Calculated properties

Compound; Space group; Theory; Mean distance from Rh to its 8 nearest neighbours [Å]; Mean distance from Au to its 8 nearest neighbours [Å]
Mg8RhAu3; C2/m; r²SCAN; 2.732; 2.798